DD-PBE0 gives aluminum replacing Hf at the (100) twin boundary in monoclinic HfO2 (charge state q = -1, one solute per 1.10 nm² of boundary) (remark: not checked against measurements; no finite-size charge correction) an energy change on moving the solute from a substitutional site in bulk HfO2 to the most stable segregation site of -0.07 eV.